Computed values

1. LiAlTe2 (I-42d), carriers: holes, per-atom: 0.05: PBEsol superconducting critical temperature Tc at a hole concentration of 0.05 per atom 0.8 K, superconducting critical temperature Tc at a hole doping of 0.05 per atom (anisotropic theory) 0.9 K, electron-phonon coupling constant λ at a doping of 0.05 holes per atom 0.49, logarithmically averaged phonon frequency ωln for hole doping of 0.05 per atom 8.8 meV
2. CaCuAl4(1 5 0) surface (Cmcm, #63): r2SCAN+rVV10 γ_surf 1.25 J/m²
3. K2VS2F (P-3m1, #164): r2SCAN (remark: the magnetic order is undecided) maximum local moment m_max 1.80 Bohr magnetons, spontaneous magnetization 0.19 T, E(lowest non-FM order) − E(FM) 0.0 meV per magnetic atom
4. Pd3Se8 (R-3, #148): r2SCAN density 6.67 g/cm^3, E_compound − E_competing phases 32 meV atom⁻¹, E_coh 3.19 eV atom⁻¹, density of states at the Fermi energy 0.58 per eV per atom
5. NiSbO4 (I4_1md, #109): r2SCAN (remark: only rough, in a semimetal) second-highest principal plasma energy divided by the highest 1
6. Mg2Tl (P-62m, #189): the Boltzmann equation for a metal (on r2SCAN's electron-phonon coupling, with PBEsol's spin-orbit correction) r2SCAN electron mean free path at 300 K, including any spin-orbit correction 6.7 nm, resistivity due to phonon scattering at 300 K, calculated with the r2SCAN functional and any correction for spin-orbit interaction 26.84 micro-ohm cm, r2SCAN square-wire resistivity ρ (w = 8 nm, T = 300 K, any SOC correction included) 21.3 micro-ohm cm, electron mean free time in the Drude model at 300 K 7.56 fs, resistivity along the most resistive direction divided by that along the least resistive (r²SCAN, any spin-orbit correction included) 2.96, phonon-limited resistivity at 300 K along the most conductive direction (r2SCAN, with any spin-orbit correction) 14.98 micro-ohm cm
7. Ba3In2O6 (I4/mmm, #139), temperature: 300, grain: 20, mass of: In, mass: 45.0: Boltzmann equation in r2SCAN, with In's mass set to 45 share of κ_lat due to interband phonon tunnelling at 300 K (r2SCAN, Boltzmann equation, mass substitution on one element) 14.55 %, r2SCAN BTE 4ph share of heat-carrying phonon scattering at T = 300 K with mass substitution on one element 17.9 %, mean free path above which phonons carry half of the heat at 300 K (Boltzmann transport equation, r²SCAN, altered mass for one element) 3.1 nm, κL along a at 300 K (BTE, r2SCAN, one element's mass modified) 3.23 W m⁻¹ K⁻¹, b-axis lattice thermal conductivity at 300 K (BTE, r2SCAN) with the atomic mass of one element changed 3.23 W m⁻¹ K⁻¹, κph ∥ c (300 K, phonon BTE, DFT-r2SCAN, modified mass for one element) 1.76 W m⁻¹ K⁻¹
8. Y2In (P6_3/mmc, #194): r2SCAN+rVV10 density 5.76 g/cm^3, E_compound − E_competing phases -4 meV atom⁻¹, E_coh 4.28 eV atom⁻¹, density of states at the Fermi energy 0.82 per eV per atom
9. MgFeVMo3O14 (P1): r2SCAN+U, with HSE06's ε∞ highest zone-centre phonon wavenumber with the longitudinal-optical (LO) correction 1041 cm⁻¹
10. La3CSb(1 3 1) surface (Cmcm, #63): r2SCAN γ_surf 0.60 J/m²
11. HfPd15Sn4 (P4/mmm), (115) surface: r2SCAN+rVV10 γ_surf 1.72 J/m²
12. In4As3Te (I-42m): r2SCAN+rVV10, from the optical spectrum intraband plasma energy ħω_p 3.58 eV
13. GdAg4Cd (F-43m, #216): Meep, on r2SCAN extinction ratio of the wire grid at 365 nm 22.5 dB, 365 nm transmittance as a wire-grid polarizer 67 %
14. ordered Hg0.2Cd0.8S (R3m, #160): Boltzmann transport at a constant relaxation time (r2SCAN's bands fitted to HSE06's, with spin-orbit coupling) peak thermoelectric power factor (PF) for electrons at 600 K with a constant relaxation time of 10 fs 4.1 μW/(cm K²), peak thermoelectric power factor (PF) for electrons along the most favorable axis at 600 K with a constant relaxation time of 10 fs 4.5 μW/(cm K²), p-type PF_max (600 K, τ = 10 fs) 13.5 μW/(cm K²), maximum p-type power factor along the best axis at 600 K (τ = 10 fs) 17.7 μW/(cm K²), inertial (conductivity) effective mass at 10²¹ holes/cm³ and 600 K 1.38 m0, thermoelectric power for 10²¹ holes/cm³ at 600 K assuming a constant relaxation time 75.6 uV/K
15. ordered Zr0.25Ti0.75N (Cmmm, #65): G0W0@r2SCAN G0W0 electron lifetime at 2 eV 2.7 fs, mean free path for inelastic scattering of 2 eV electrons at the G0W0 level 0.6 nm, mean free path for inelastic scattering of 5 eV electrons at the G0W0 level 0.3 nm, quasihole lifetime at 2 eV from one-shot GW 4.7 fs, hot-hole inelastic mean free path λh at 2 eV from one-shot GW 3.7 nm
16. MnNi6As (Fm-3m, #225): r2SCAN+rVV10 maximum local moment m_max 3.54 Bohr magnetons, spontaneous magnetization 0.90 T, absolute spin polarisation at the Fermi level 25 %, E(lowest non-FM order) − E(FM) 33 meV per magnetic atom
17. WMn2B4 (Immm, #71): r2SCAN mean atomic volume 8.5 Å3/atom
18. MgB2O4 (magnesium metaborate) (C2/c, #15): r2SCAN density 3.33 g/cm^3, E_compound − E_competing phases 34 meV atom⁻¹, E_coh 6.36 eV atom⁻¹
19. CdInAlS4 (I-4), temperature: 300: HSE06 lattice thermal conductivity along the most conductive direction at 300 K from the Boltzmann transport equation with HSE06 7.85 W m⁻¹ K⁻¹, isotopically pure mean κL at 300 K (HSE06, BTE) 7.33 W m⁻¹ K⁻¹, 4ph share of the total scattering rate of heat-carrying phonons at 300 K (HSE06 phonon BTE) 14.2 %, phonon mean-free-path at a normalised accumulated thermal conductivity of 0.5 at 300 K (Peierls–Boltzmann equation, HSE06) 150.1 nm, a-axis lattice thermal conductivity at 300 K (BTE, HSE06) 6.90 W m⁻¹ K⁻¹, κL along b at 300 K (BTE, HSE06) 6.90 W m⁻¹ K⁻¹
20. Mg2CdSe3 (Cmc21): HSEsol ε(0) 7.4
21. Cd4BeS5 (I-4, #82): Boltzmann equation in r2SCAN+rVV10 proportion of κL due to wave-like phonon tunnelling at 300 K (Boltzmann equation, r2SCAN) 1.77 %, κph anisotropy ratio (max/min, 300 K, r2SCAN-BTE) 1.27, lowest principal lattice thermal conductivity at 300 K from the phonon Boltzmann equation with r2SCAN force constants 4.63 W m⁻¹ K⁻¹, mean relative phonon linewidth at 300 K (BTE, r2SCAN) 1.26 %, average lattice thermal conductivity at 300 K from the Boltzmann transport equation with r2SCAN 5.47 W m⁻¹ K⁻¹
22. TiMnSn4 (P6_222, #180): r2SCAN magnetic moment per atom 0.50 Bohr magnetons per atom
23. BaPo (barium polonide) (Fm-3m, #225): strained cells' stresses (r2SCAN+rVV10) longitudinal modulus M passed to AMSET 52 GPa
24. LiGdMo2O8 (lithium gadolinium molybdate) (P2/c, #13): r2SCAN+U frequency of the lowest-lying optical mode 18 cm⁻¹